Simulation summary

transition-state theory on rev-vdW-DF2//r2SCAN+rVV10 gives the reaction O-H* + Ru(tmm)(CO)3 → O-Ru(CO)3(tmm·H)* (Ru(tmm)(CO)3 = tricarbonyl(trimethylenemethane)ruthenium) at a full inhibitor layer of benzoic acid (bound by PhCOOH + OH* → C7H5O2* + H2O; 3.4 per nm²) on amorphous SiO2 with 4.1 OH per nm² (1.45 nm² cell, gas at 10 Pa) (remark: not checked against measurements; from a constrained structure, not a true saddle; one patch of a glass that a learned potential made; other bonds change too; the final products' energy is unknown; the slab has a lower form; with estimated vibrations) a log10 of the net rate per site in s⁻¹, ignoring competing reactions (150 °C) of -34.6, a log10 of the net rate per site in s⁻¹, ignoring competing reactions (250 °C) of -28.3 and a log10 of the net rate per site in s⁻¹, ignoring competing reactions (350 °C) of -24.0.

transition-state theory on optB88-vdW//r2SCAN+rVV10 gives the reaction Ru(tmm)(CO)3 → C7H5O3Ru* + H* (by C-H scission; Ru(tmm)(CO)3 = tricarbonyl(trimethylenemethane)ruthenium) at a full inhibitor layer of phenol (bound by phenol → C6H5O* + ½ H2; 2.5 per nm²) on bare (0001) face of ruthenium (supercell area 1.57 nm², p_gas = 10 Pa) (remark: not checked against measurements; assumes that the H is carried off; with estimated vibrations) a log10 of the net rate per site in s⁻¹, ignoring competing reactions (150 °C) of -21.8, a log10 of the net rate per site in s⁻¹, ignoring competing reactions (250 °C) of -17.9 and a log10 of the net rate per site in s⁻¹, ignoring competing reactions (350 °C) of -15.2.

transition-state theory on rev-vdW-DF2//r2SCAN+rVV10 gives the reaction [C6H5N]H* + Mo(NtBu)2(NMe2)2 → [C6H5N]Mo(NtBu)2(NMe2)* + HNMe2 (Mo(NtBu)2(NMe2)2 = bis(tert-butylimido)bis(dimethylamido)molybdenum) at a full inhibitor layer of aniline (bound by aniline → C6H6N* + ½ H2; 2.7 per nm²) on bare W(110) (1.48 nm² cell, gas at 10 Pa) (remark: not checked against measurements; from a constrained structure, not a true saddle; with estimated vibrations) a log10 of the net rate per site in s⁻¹, ignoring competing reactions (150 °C) of -11.1, a log10 of the net rate per site in s⁻¹, ignoring competing reactions (250 °C) of -10.3 and a log10 of the net rate per site in s⁻¹, ignoring competing reactions (350 °C) of -9.6.

transition-state theory on rev-vdW-DF2//r2SCAN+rVV10 gives the reaction O-H* + MoCl5 → O-MoCl4* + HCl at a full inhibitor layer of butanal (bound by butanal + H* → C4H9O*; 3.0 per nm²), less one molecule per cell, on monoclinic ZrO2(-111), hydroxylated (4.5 bridging OH per nm²) (supercell area 1.33 nm², p_gas = 10 Pa) (remark: not checked against measurements; with estimated vibrations) a log10 of the net rate per site in s⁻¹, ignoring competing reactions (250 °C) of 4.1, a log10 of the net rate per site in s⁻¹, ignoring competing reactions (400 °C) of 3.8 and a log10 of the net rate per site in s⁻¹, ignoring competing reactions (550 °C) of 3.3.

transition-state theory on ωB97M-V//r2SCAN+rVV10 gives the reaction Ru(chd)(CO)2* + H2 → Ru(chd)(CO)(H2)* + CO on β-Si3N4(0001) with 6.0 OH and 6.0 NH per nm², carrying the product of Ru(chd)(CO)3 → Ru(chd)(CO)2* + CO (supercell area 1.50 nm², p_gas = 10 Pa) (remark: not checked against measurements; the reference surface relaxed to a lower form; the slab has a lower form; with estimated vibrations) a log10 of the net rate per site in s⁻¹, ignoring competing reactions (150 °C) of -14.4, a log10 of the net rate per site in s⁻¹, ignoring competing reactions (250 °C) of -11.0, a log10 of the net rate per site in s⁻¹, ignoring competing reactions (350 °C) of -8.8 and a log10 of the net rate per site in s⁻¹, ignoring competing reactions (450 °C) of -7.1.

transition-state theory on rev-vdW-DF2//r2SCAN+rVV10 predicts that the reaction O-[C3H9Si]* + GaMe3 → O-GaMe2* + [C3H9Si]Me (GaMe3 = trimethylgallium) at a full inhibitor layer of (dimethylamino)trimethylsilane (bound by SiMe3(NMe2) + H* → SiC3H9* + C2H7N; 2.5 per nm²), less one molecule per cell, on a-HfO2 with an OH site density of 6.7 sites/nm² (supercell area 1.19 nm², p_gas = 10 Pa) (remark: not checked against measurements; one patch of a glass that a learned potential made; with estimated vibrations) has a log10 of the net rate per site in s⁻¹, ignoring competing reactions (150 °C) of -19.5, a log10 of the net rate per site in s⁻¹, ignoring competing reactions (250 °C) of -16.3 and a log10 of the net rate per site in s⁻¹, ignoring competing reactions (350 °C) of -14.0.

transition-state theory on rev-vdW-DF2//r2SCAN+rVV10 predicts that the reaction [C6H5N]H* + MoO2(acac)2 → [C6H5N]MoO(OH)(acac)2* (MoO2(acac)2 = bis(acetylacetonato)dioxomolybdenum) at a full inhibitor layer of aniline (bound by aniline → C6H6N* + ½ H2; 4.5 per nm²) on pristine TiN(100) (supercell area 1.78 nm², p_gas = 10 Pa) (remark: not checked against measurements; from a constrained structure, not a true saddle; its electronic state is in doubt; the final products' energy is unknown; with estimated vibrations) has a log10 of the net rate per site in s⁻¹, ignoring competing reactions (150 °C) of -60.8, a log10 of the net rate per site in s⁻¹, ignoring competing reactions (250 °C) of -50.2 and a log10 of the net rate per site in s⁻¹, ignoring competing reactions (350 °C) of -43.1.

transition-state theory on rev-vdW-DF2//r2SCAN+rVV10 predicts that the reaction HfCl4 → HfCl3* + Cl* at a full inhibitor layer of pinacolborane (bound by HBpin → BC6H12O2* + ½ H2; 2.7 per nm²), less one molecule per cell, on bare Cu(111) (1.48 nm² cell, gas at 10 Pa) (remark: not checked against measurements; an unconfirmed saddle; the inhibitors move aside, over an unknown barrier; the product can fall back, so it assumes a further step that takes 1 s; with estimated vibrations) has a log10 of the net rate per site in s⁻¹, ignoring competing reactions (150 °C) of 3.2, a log10 of the net rate per site in s⁻¹, ignoring competing reactions (250 °C) of 0.4 and a log10 of the net rate per site in s⁻¹, ignoring competing reactions (350 °C) of -1.6.

transition-state theory on optB88-vdW//r2SCAN+rVV10 gives the reaction SiMe2Cl2 → SiMe2Cl* + Cl* (with one of the surface's OH pulled off it and onto the Si in the product's settled form, so that the unit has no bond to the surface; SiMe2Cl2 = dichlorodimethylsilane) on a-Al2O3 with an OH site density of 7.2 sites/nm² (supercell area 1.11 nm², p_gas = 10 Pa) (remark: r2SCAN+rVV10 missed its lab check on sticking probabilities; a lower path may exist; a product has no bond to the surface, and might desorb; one patch of a glass that a learned potential made; the product can fall back, so it assumes a further step that takes 1 s; the slab has a lower form; with estimated vibrations) a log10 of the net rate per site in s⁻¹, ignoring competing reactions (150 °C) of -4.4, a log10 of the net rate per site in s⁻¹, ignoring competing reactions (250 °C) of -3.7, a log10 of the net rate per site in s⁻¹, ignoring competing reactions (350 °C) of -3.3 and a log10 of the net rate per site in s⁻¹, ignoring competing reactions (450 °C) of -3.9.

transition-state theory on r2SCAN+rVV10 predicts that the reaction [C2H5S]* + Mo(CO)6 → [C2H5S]Mo(CO)5* + CO at a full inhibitor layer of diethyl sulfide (bound by Et2S → C2H5S* + C2H5*; 2.6 per nm²) on bare Mo(110) (1.54 nm² cell, gas at 10 Pa) (remark: not checked against measurements; from a constrained structure, not a true saddle; with estimated vibrations) has a log10 of the net rate per site in s⁻¹, ignoring competing reactions (150 °C) of -9.6, a log10 of the net rate per site in s⁻¹, ignoring competing reactions (250 °C) of -7.3 and a log10 of the net rate per site in s⁻¹, ignoring competing reactions (350 °C) of -6.0.

transition-state theory on optB88-vdW//r2SCAN+rVV10 predicts that the reaction MoO2Cl2 → MoO2Cl* + Cl* on Co(0001) with 1 ML of H in fcc hollow sites (supercell area 0.84 nm², p_gas = 10 Pa) (remark: r2SCAN+rVV10 missed its lab check on sticking probabilities; an unconfirmed saddle; another reaction may be faster; the product can fall back, so it assumes a further step that takes 1 s; with estimated vibrations) has a log10 of the net rate per site in s⁻¹, ignoring competing reactions (150 °C) of -23.4, a log10 of the net rate per site in s⁻¹, ignoring competing reactions (250 °C) of -21.3, a log10 of the net rate per site in s⁻¹, ignoring competing reactions (350 °C) of -19.8 and a log10 of the net rate per site in s⁻¹, ignoring competing reactions (450 °C) of -18.8.

transition-state theory on HSE06-D3(BJ)//r2SCAN+rVV10 predicts that the reaction N-H* + HfCl4 → N-HfCl3* + HCl on (NH2 + H)/Si(100)-(2×1) (1 NH2 and 1 H per dimer, all NH2 on the same side of the row) (supercell area 1.18 nm², p_gas = 10 Pa) (remark: r2SCAN+rVV10 missed its lab check on sticking probabilities; the adsorbed by-product has given its proton to another atom; with estimated vibrations) has a log10 of the net rate per site in s⁻¹, ignoring competing reactions (150 °C) of -8.8, a log10 of the net rate per site in s⁻¹, ignoring competing reactions (250 °C) of -4.0, a log10 of the net rate per site in s⁻¹, ignoring competing reactions (350 °C) of -0.9 and a log10 of the net rate per site in s⁻¹, ignoring competing reactions (450 °C) of 0.2.

transition-state theory on r2SCAN+rVV10 gives the reaction N-H* + MoO2Cl2 → N-MoOCl2(OH)* on θ-TaN(0001) slab with a complete layer of NH sitting where the next N atoms would be (supercell area 0.89 nm², p_gas = 10 Pa) (remark: this method missed its lab check on sticking probabilities; a structure isn't fully relaxed; crowded by its periodic images; its electronic state is in doubt; the adsorbed molecule is an ion; the product can fall back, so it assumes a further step that takes 1 s) a log10 of the net rate per site in s⁻¹, ignoring competing reactions (150 °C) of -0.1, a log10 of the net rate per site in s⁻¹, ignoring competing reactions (250 °C) of -0.1, a log10 of the net rate per site in s⁻¹, ignoring competing reactions (350 °C) of -1.4 and a log10 of the net rate per site in s⁻¹, ignoring competing reactions (450 °C) of -3.0.